First-principles data

conversion of aqueous [Y(C4H5O6)(H2O)6]²⁺ to [Y(C4H4O6)(H2O)5]⁺ and H⁺ accompanied by loss of one H2O, ligand, in any protonation state: L-tartrate
functional: ωB97M-V/C-PCM//B3LYP-D4 with no outer waters and a literature proton hydration energy
remark: the same calculation in ωB97M-V/SMD missed its lab check
negative base-10 logarithm of the acid dissociation constant at 25 °C: -4.0

acid dissociation [Pb(H3SiO4)(H2O)3]⁺ ⇌ [Pb(H3SiO4)(OH)(H2O)2] + H⁺ in water, ligand, in any protonation state: silicate
functional: ωB97M-V/SMD//B3LYP-D4 with 12 explicit outer waters plus a DLPNO-CCSD(T) correction found without them
remark: the same calculation in ωB97M-V/SMD missed its lab check; the method's mean absolute error on like measurements is 1.9 log units
negative base-10 logarithm of the acid dissociation constant at 25 °C: 7.4